* GdSF (space group P4/nmm), neutral F vacancy, 24-atom cell: r²SCAN net spin moment of the cell 57 μB, largest spin moment on one atom 7.024 μB
* AcFI2, Te_{I} defect in a sheet, 1 out of 18: r²SCAN net spin moment of the cell 1 μB
* CdZn5SSe5 (space group Cm, no. 8), Vac_{Zn}× defect (site 2 of 5), cell size N_atoms = 36: r2SCAN+D3(BJ)-ATM (remark: doubtful: the moment doesn't fit the electron count, so bands are partly filled on this k-mesh) net spin moment of the cell 0.963 μB, largest spin moment on one atom 0.158 μB
* Sr2HgO2Br2 (space group C2/m), In substituting for Hg, 1 in 4: LDA net spin moment of the cell 0.926 μB, largest spin moment on one atom 0.321 μB
* orthorhombic copper germanate, Br_{O} defect (3-fold site), 1 out of 18: rVV10 (remark: not the ground state) net spin moment of the cell 5 μB, largest spin moment on one atom 0.629 μB
* CaMoSiO5 (space group C2/c, no. 15), In_{Si} defect, 1 out of 4: r²SCAN net spin moment of the cell 7 μB, largest spin moment on one atom 1.153 μB
* gadolinium titanate pyrochlore, Ca_{Gd} defect, 1 out of 8: r²SCAN net spin moment of the cell 48 μB, largest spin moment on one atom 6.820 μB
* Mg3HgS4 (space group Cmmm, no. 65), Vac_{Hg}× defect, cell size N_atoms = 32: r2SCAN+D3(BJ) (remark: doubtful: the moment doesn't fit the electron count, so bands are partly filled on this k-mesh) net spin moment of the cell 0.511 μB, largest spin moment on one atom 0.043 μB
* NiZnGeO4 (space group Cmcm, no. 63), S_{O} defect (2-fold site), 1 out of 16: PBEsol (remark: not the ground state) net spin moment of the cell 8 μB, largest spin moment on one atom 1.583 μB
* USiS (space group P4/nmm), Ta substituting for U, 1 in 8: HISS net spin moment of the cell 14.75 μB, largest spin moment on one atom 1.911 μB
* WMoSTe3 (space group Cm, no. 8), Sb_{Te} defect (site 1 of 3), 1 out of 12: rVV10 (remark: doubtful: it relaxed to a cell whose proportions differ from the given one's by over 8%) net spin moment of the cell 0.558 μB, largest spin moment on one atom 0.074 μB
* scheelite-type barium molybdate, Ga_{Mo} defect, 25% Ga doping: v2-sregTM net spin moment of the cell 3 μB, largest spin moment on one atom 0.601 μB